Simulation summary

B3LYP-D4/C-PCM predicts that the third transition state in the aqueous cleavage of the Si-N bond of Si(OPO(OH)2)(OH)2-NHSiH3 (a cluster model of nitride in phosphoric acid) by HF with H3PO4 (3 further explicit waters, etchant at 1 mol/L, its parts already together, associative path; at this point: Si-O breaks) has a Si-N distance (bond to the leaving group) of 1.863 Å and a magnitude of the imaginary frequency of 61 cm-1.
B3LYP-D4/C-PCM gives the third transition state in the aqueous cleavage of the Si-N bond of Si(NH2)2-NH in the ring Si(NH2)2NH(SiH2NH)3 (a cluster model of silicon nitride) by F⁻ (3 further explicit waters, etchant at 1 mol/L, associative path; at this point: Si-N breaks) a Si-N distance (bond to the leaving group) of 2.572 Å and a magnitude of the imaginary frequency of 97 cm-1.
B3LYP-D4/C-PCM predicts that the fifth intermediate in the aqueous cleavage of the Si-N bond of Si(NH2)F2-N(SiH3)2 (a cluster model of silicon nitride) by HO2⁻ (keeping its O-O bond) (3 further explicit waters, etchant at 1 mol/L, associative path; at this point: adduct) has a Si-N distance (bond to the leaving group) of 2.045 Å.
B3LYP-D4/C-PCM gives the first intermediate in the aqueous cleavage of the Si-N bond of Si(NHSiH3)F2-NHSiH3 (a cluster model of silicon nitride) by OH⁻ with N(CH3)4⁺ (3 further explicit waters, etchant at 1 mol/L, its parts already together, associative path; at this point: adduct) a Si-N distance (bond to the leaving group) of 1.755 Å, a Si-O distance (new bond) of 1.695 Å and an angle between the new bond and the bond to the leaving group of 118 degrees.
B3LYP-D4/C-PCM gives the fourth transition state in the aqueous cleavage of the Si-N bond of Si(NHSiH₃)F₂-NHSiH₃ (a cluster model of silicon nitride) by water (helped by NH₃) (3 further explicit waters, etchant at 1 mol/L, associative path; at this point: Si-N breaks) a Si-N distance (bond to the leaving group) of 2.337 Å and a magnitude of the imaginary frequency of 128 cm-1.
B3LYP-D4/C-PCM gives the fourth transition state in the aqueous cleavage of the Si-N bond of Si(NH2)(OH)2-N(SiH3)2 (a cluster model of silicon nitride) by F⁻ with NH4⁺ (3 further explicit waters, etchant at 1 mol/L, its parts already together, associative path; at this point: Si-N breaks) a Si-N distance (bond to the leaving group) of 2.518 Å and a magnitude of the imaginary frequency of 97 cm-1.
ωB97X-D3(BJ) gives the reactant complex of the gas-phase ligand exchange Cu(iPr-amd) + SiH2Cl2 → CuH + SiHCl2N(C(CH3)(NCH(CH3)2))(CH(CH3)2) (singlet; iPr-amd: N,N'-diisopropylacetamidinate) a Si-N distance (bond that the reaction forms) of 1.92 Å and a Si-N Mayer bond order (bond that the reaction forms) of 0.73.
B3LYP-D4/C-PCM predicts that the first saddle point on the reaction path for Si–N bond breaking by water with H₃PO₄ assistance in the water-solvated SiCN model cluster SiF₃-N(CH₃)SiH₃ (3 further explicit waters, etchant at 1 mol/L, associative path; at this point: Si-O forms) has a Si-N distance (bond to the leaving group) of 1.687 Å, a magnitude of the imaginary frequency of 118 cm-1, a Si-O distance (forming bond) of 2.350 Å and an angle between the forming bond and the bond to the leaving group of 81 degrees.